Calculated properties

Task: estimate the DFT-HSE06 result for a native O interstitial (Oᵢ) in o-HfO₂ in Pca2₁ (overall spin moment 0 μB when the defect charge is +2, 1 μB when it is +1, metastable arrangement when it is +2) (remark: one charge is never the lowest (negative U); from an extrapolated curve; such values missed their lab check).
Answer: lattice relaxation energy in charge state +2, starting from the relaxed structure of charge state +1 1.52 eV

Task: estimate the HISS result for C on O's site in α-Al2O3 in R-3c (net spin 0 μB at charge +6 and 1 μB at charge +5, in a metastable form at charge +5) (remark: it has rearranged away from the named sites; one charge is never the lowest (negative U); the same atoms are lower as another defect; an unsure charge correction; such values missed their lab check).
Answer: lattice relaxation energy in charge state +6, starting from the relaxed structure of charge state +5 1.90 eV, Huang–Rhys factor in charge state +6, starting from the geometry of charge state +5 42, effective vibrational energy ħΩ of the charge +6 state along the +6/+5 configuration coordinate 39 meV, lattice relaxation energy in charge state +5, starting from the relaxed structure of charge state +6 2.03 eV, Huang–Rhys factor in charge state +5, starting from the geometry of charge state +6 42 and effective vibrational energy ħΩ of the charge +5 state along the +6/+5 configuration coordinate 43 meV

Task: estimate the DFT-HSE06 result for the vacancy–Sn complex (V(Si)–Sn(Si)) in α-quartz SiO₂ in P3₂21 (net spin moment: 0 μB for charge 0, 1 μB for charge -1) (remark: a lower electronic state was found; the same atoms are lower as another defect; such values missed their lab check).
Answer: lattice relaxation energy in charge state 0, starting from the relaxed structure of charge state -1 2.64 eV and lattice relaxation energy in charge state -1, starting from the relaxed structure of charge state 0 3.00 eV